Calculated properties

Calculations on a neutral missing aluminum atom (next to 6 Al, 6 Ni and 2 Pt) in Al4 Ni3 Pt1 [I4/mmm] (periodic cell with 32 atoms) with r2SCAN yield an average outward displacement of the defect's nearest neighbors of -0.021 Å and a greatest distance moved by any host atom of 0.087 Å. Calculations on a neutral missing vanadium atom (site 1 of 2) in Mo1 N4 Ti1 V2 [P3m1] (periodic cell with 32 atoms) with r2SCAN yield an average outward displacement of the defect's nearest neighbors of 0.105 Å and a greatest distance moved by any host atom of 0.274 Å. Calculations on a neutral Ga-on-P antisite (site 3 of 3) in In3Ga2P5 [C2] (30-atom cell) with r2SCAN yield an average outward displacement of the defect's nearest neighbors of 0.052 Å and a greatest distance moved by any host atom of 0.117 Å. Calculations on a neutral Se-on-C antisite in Hf2CSe [P63/mmc] (32-atom cell) with r2SCAN yield an average outward displacement of the defect's nearest neighbors of 0.231 Å and a greatest distance moved by any host atom of 0.233 Å. With r2SCAN, we obtain for a neutral P vacancy (site 1 of 6) in Ga3Al5P6As2 [Pm] (32-atom cell) an average outward displacement of the defect's nearest neighbors of -0.182 Å and a greatest distance moved by any host atom of 0.274 Å. With r2SCAN, we obtain for a neutral calcium-on-iridium antisite in B1 Ca3 Ir2 [C2/c] (periodic cell with 24 atoms) an average outward displacement of the defect's nearest neighbors of 0.281 Å and a greatest distance moved by any host atom of 1.294 Å. Calculations on a neutral iridium-on-gallium antisite (10-fold site) in Ga4 Ir2 Sc1 [R-3m] (periodic cell with 49 atoms) with r2SCAN yield an average outward displacement of the defect's nearest neighbors of -0.025 Å and a greatest distance moved by any host atom of 0.124 Å. With r2SCAN, we obtain for a neutral tin-on-germanium antisite (next to 6 Se) in Ge3 Se5 Sn3 Te1 [P1] (periodic cell with 36 atoms) an average outward displacement of the defect's nearest neighbors of 0.082 Å and a greatest distance moved by any host atom of 0.143 Å. Calculations on a neutral missing uranium atom in O1 Se1 U1 [P4/nmm] (periodic cell with 24 atoms) with PBEsol yield an average outward displacement of the defect's nearest neighbors of 0.192 Å and a greatest distance moved by any host atom of 0.192 Å. Calculations on a neutral missing arsenic atom (site 2 of 2) in As4 Ga5 N1 [Imm2] (periodic cell with 30 atoms) with r2SCAN yield an average outward displacement of the defect's nearest neighbors of -0.192 Å and a greatest distance moved by any host atom of 0.645 Å. With PBEsol, we obtain for a neutral missing nickel atom (site 3 of 3) in Cr1 Ni7 [P4/mmm] (periodic cell with 32 atoms) an average outward displacement of the defect's nearest neighbors of -0.033 Å and a greatest distance moved by any host atom of 0.056 Å. With r2SCAN, we obtain for a neutral missing silicon atom (site 1 of 3) in Ge3 Si1 [P3] (periodic cell with 72 atoms) an average outward displacement of the defect's nearest neighbors of -0.208 Å and a greatest distance moved by any host atom of 0.226 Å. Calculations on a neutral manganese-on-gallium antisite in Ga1 Mn1 Ni1 Ru1 [F-43m] (periodic cell with 32 atoms) with r2SCAN yield an average outward displacement of the defect's nearest neighbors of 0.000 Å and a greatest distance moved by any host atom of 0.010 Å. With r2SCAN, we obtain for a neutral Ru-on-Hf antisite (14-fold site) in Hf6RuIn2 [P-62m] (27-atom cell) an average outward displacement of the defect's nearest neighbors of -0.114 Å and a greatest distance moved by any host atom of 0.382 Å. Calculations on a neutral missing nitrogen atom in C4 N3 O1 Zr8 [R-3m] (periodic cell with 32 atoms) with r2SCAN yield an average outward displacement of the defect's nearest neighbors of 0.049 Å and a greatest distance moved by any host atom of 0.060 Å. Calculations on a neutral Se vacancy (next to 1 Ta and 2 W) in TaW2S4Se2 [Cm] (27-atom cell) with r2SCAN+D3(BJ) yield an average outward displacement of the defect's nearest neighbors of -0.006 Å and a greatest distance moved by any host atom of 0.084 Å. Calculations on a neutral missing sulfur atom (next to 2 Mg and 2 Zn) in Mg1 S3 Zn2 [P31m] (periodic cell with 36 atoms) with r2SCAN yield an average outward displacement of the defect's nearest neighbors of -0.320 Å and a greatest distance moved by any host atom of 0.527 Å. With r2SCAN, we obtain for a neutral As vacancy (site 1 of 2) in MnHfAs2O8 [I-4m2] (36-atom cell) (remark: not the ground state) an average outward displacement of the defect's nearest neighbors of 0.062 Å and a greatest distance moved by any host atom of 0.869 Å. With r2SCAN, we obtain for a neutral missing mercury atom (site 4 of 7) in Hg7 Se3 Te4 [Cm] (periodic cell with 42 atoms) an average outward displacement of the defect's nearest neighbors of -0.308 Å and a greatest distance moved by any host atom of 0.319 Å. With PBEsol, we obtain for a neutral missing nickel atom in cubic perovskite RbNiF3 (periodic cell with 30 atoms) an average outward displacement of the defect's nearest neighbors of 0.234 Å and a greatest distance moved by any host atom of 0.238 Å. With r2SCAN, we obtain for a neutral Mg vacancy in MgMnO2 [C2/m] (32-atom cell) an average outward displacement of the defect's nearest neighbors of 0.259 Å and a greatest distance moved by any host atom of 0.323 Å. Calculations on a neutral missing zinc atom (site 2 of 5) in Cd1 O6 Zn5 [Cm] (periodic cell with 24 atoms) with r2SCAN yield an average outward displacement of the defect's nearest neighbors of 0.208 Å and a greatest distance moved by any host atom of 0.236 Å. Calculations on a neutral missing arsenic atom in As2 Cu3 Fr3 [R-3m] (periodic cell with 32 atoms) with r2SCAN yield an average outward displacement of the defect's nearest neighbors of -0.130 Å and a greatest distance moved by any host atom of 0.629 Å. With r2SCAN, we obtain for a neutral Pt-on-W antisite in WPt5 [R32] (24-atom cell) an average outward displacement of the defect's nearest neighbors of 0.039 Å and a greatest distance moved by any host atom of 0.075 Å.